| crystal | case | method | mean length of the bonds involved in the stretch [Å] | Cartesian harmonic force constant k coupling the two atoms along their bond [eV/Å²] |
|---|---|---|---|---|
| low-cristobalite SiO2(101) (single-silanol coverage: 4.9 nm⁻²) | band of the Si-O stretch of OH bonded to Si (mixed with the bend of OH bonded to Si; motion of the slab's own bonds; the lower in wavenumber of 2 such; one mode per cell) at the reacting site before the step O-MoOCl3* + H → O-MoOCl2* + HCl (earlier: MoOCl4 binds at O-H and loses Cl as HCl), 1.6 nm² surface cell | r2SCAN+rVV10 | 1.633 | 25.4 |